Calculated properties

[PBEsol ΔSCF on r2SCAN+rVV10 geometries] (-111)-oriented monoclinic HfO2 after surface hydroxylation (2.3 × 10¹⁴ terminal and 2.3 × 10¹⁴ bridging OH groups/cm²), C atom (in C2H3O2; bonded to 2 O and C) of reacted acetic acid (split into C2H3O2 (on Hf) and H (on O)), adsorbed at a surface density of 0.76 × 10¹⁴ per cm² (remark: its lab check passed, but had no case like this; other products may be lower; less sure, as electrons probably drifted into a level that the hole pulls down): C 1s XPS peak position on a binding-energy scale zeroed at the adsorbate-free surface's vacuum level and calibrated with one measured line = 293.76 eV
[r2SCAN-D4//ωB97X-D3(BJ)] gas-phase dissociative ionization e⁻ + IrCp(OH2) → IrCp⁺ + H2O + 2 e⁻ (remark: not checked against measurements; a ground state's spin is unsure): thermodynamic threshold energy at 0 K = 7.53 eV
[rev-vdW-DF2 on r2SCAN+rVV10 geometries] amorphous SiO2 network, one NO molecule, at the migration bottleneck of one glass model, inside a ring with 7 Si and 7 O members, centred 2.22 Å from the nearest atom before gas insertion, tightest contact 2.51 Å from guest N to host O (remark: not checked against measurements; a learned potential made the glass; the search can miss sites where the gas takes an electron or reacts): activation energy of permeability (peak of the lowest-barrier path across the glass, gas-phase reference) = 0.59 eV, diffusion energy barrier ΔE_diff (top of the easiest pathway through the glass, with the lowest-energy site as zero) = 0.89 eV
[r2SCAN+rVV10] a shorted capacitor of wurtzite Al0.67Sc0.33N (0001) between Ti-ended TiN(111) electrodes, 8 cation planes thick, ordered alloy with zigzag chains of the rarer cation, rock-salt TiN strained to fit the film, abrupt single-domain model, planes counted from the interface that the polarization points away from (remark: not checked against measurements; the electrode is strained by up to 5.6%): mean cation Bader charge q_Bader in cation plane 1 = 2.15 e, mean cation Bader charge q_Bader in cation plane 2 = 2.23 e, mean cation Bader charge q_Bader in cation plane 3 = 2.23 e, mean cation Bader charge q_Bader in cation plane 4 = 2.23 e, mean cation Bader charge q_Bader in cation plane 5 = 2.23 e, mean cation Bader charge q_Bader in cation plane 6 = 2.23 e
[DFT (PBEsol)] anatase TiO2 supercell of 8 formula units with 2 Y and 1 Mo substituting for Ti, lowest-energy configuration found, relaxed to zero stress, space group P1, parent anatase axes with a ≤ b, single domain at 0 K and constant strain (remark: the same calculation in r2SCAN+rVV10 missed its lab check; the anatase cell is partly reconstructed; the cell is polar, so this may be a frozen ferroelectric's response): average total (electronic + ionic) dielectric constant = 34.8, ε_a(0) = 32.8, b-axis static dielectric constant = 53.4, static permittivity ε_c = 18.1
[DFT-LDA] magnesium- and titanium-codoped wurtzite GaN, with 16.7% and 16.7% of cation sites occupied, respectively, (0001) film, ε_xx = ε_yy = -2%, single SQS cell (Ga32Mg8Ti8N48) (remark: not checked against measurements): a-axis length = 3.139 Å, c-axis length = 5.216 Å
[r2SCAN+rVV10] H2Se adsorbed on bare anatase TiO2(101), coverage 0.86 per nm², intact (remark: not checked against measurements): energy of adsorption, negative when adsorption is favorable = -0.71 eV
[LAK on r2SCAN geometries] amorphous 2:1:1 indium-gallium-zinc oxide, O atom (bonded to 3 In; 3.39 Å from the defect) at interstitial H (charge +1; as a hydroxyl; nearest metals Ga at 2.3 Å, In at 2.4 Å, Ga at 2.5 Å, Ga at 2.8 Å and In at 3.0 Å) (remark: such values missed their lab check; a learned potential made the glass): ¹⁷O C_Q = 4.95 MHz
[CCSD(T)//ωB97X-D3(BJ)] gaseous SiCl2(OH)2, name: dichlorodihydroxysilane (remark: not checked against measurements): vertical ionisation energy (VIE) = 11.85 eV, adiabatic ionisation energy = 11.14 eV, adiabatic electron affinity (EA_a) = 0.07 eV, vertical detachment energy (VDE) of the anion = 2.80 eV
[ωB97X-D3(BJ)] gaseous TiCl2(NMe2)2, name: dichlorobis(dimethylamido)titanium: N-Ti-N bond angle = 106 deg
[RPBE//rev-vdW-DF2] SiH2I2 adsorbed on Si-terminated CoSi2(111) precovered with 4.0 (Cp) per nm², slab area 1.49 × 10⁻¹⁴ cm² per cell (remark: the same calculation in rev-vdW-DF2 missed its lab check on clean surfaces; the clean surface's cell may differ in width): adsorption energy relative to that on the clean surface (positive = destabilized) = 0.06 eV
[HSE06 ΔSCF on r2SCAN geometries] low-density amorphous InGaZnO4 (5.24 g/cm³), Ga atom (neighbours O at 1.86, 1.88 and 1.88 Å; H at 1.57 Å; nearest metal Zn at 2.94 Å; 1.57 Å from the defect) at an O vacancy holding one H (charge -1; as H on metal; the missing O was bonded to 2 Ga and 2 Zn; nearest metals Ga at 1.8 Å, Zn at 2.5 Å, Ga at 2.9 Å, In at 3.3 Å and Zn at 3.5 Å) (remark: not checked against measurements; a learned potential made the glass; it may ionize in a larger cell; metals trap two of the electrons, and in HSE06 such forms are almost never as stable as charge +1; includes a lasting rearrangement of the glass; without the cell's charged background, about 0.2 eV higher per unit of positive charge): core-electron binding energy shift ΔCEBE of Ga 2p from the Ga mean in the defect-free film = -0.20 eV
[r2SCAN+rVV10] bilayer of H-MoSTe (S-Mo-Te from the bottom) on WSe2 in AbA AbA stacking, sites labeled bottom to top, uppercase for anions and lowercase for cations, strained to the same lattice parameter (remark: not checked against measurements): total energy relative to the AbA BcB configuration = 81.77 meV per unit cell, vertical distance between the nearest atomic planes of adjacent layers = 3.768 Å, ΔV (top vacuum − bottom vacuum) = 1446.5 mV
[r2SCAN+rVV10] Si(100)-(2×1), with one Br on each dimer atom, etch step (*Si)2SiBr2 → the surface without it + SiBr2(g) (SiBr2 leaving; once the site has reacted with 1 HBr), 1.18 nm² cell (remark: not checked against measurements; includes the strain of a crowded layer): ΔE_rxn before desorption of the products = 1.78 eV
[a collision-limit estimate on ωB97M-V//PBE0-D3(BJ) with Lindemann falloff] gas-phase reaction CF3C(O)CCOH → CF3C(O)CCO + H (remark: not checked against measurements): log10 of the upper limit to the rate constant in s⁻¹ at 300 °C in 100 Pa of N2 = -9.6
[DFT (r2SCAN)] hexagonal La2O3 (P-3m1, #164), O_i-H_i pair, lowest formation energy configuration for each q (remark: not checked against measurements): defect relaxation volume in charge state -1 at E_F = E_VBM = 24.9 Å3, relaxation volume for q = -1, E_F at the CBM = 24.6 Å3, strain derivative of the defect formation energy, dE_f/dε, for biaxial tension in the (001) plane, q = -1, E_F at the VBM = -129 meV/%, minimum ∂E_form/∂ε over orientations, uniaxial tension along [100] with lateral relaxation, charge state -1, Fermi level at E_v = -52 meV/%, max. dE_f/dε over orientations (uniaxial stress ∥ [100], tensile ε > 0, q = -1, E_F = E_VBM) = 31 meV/%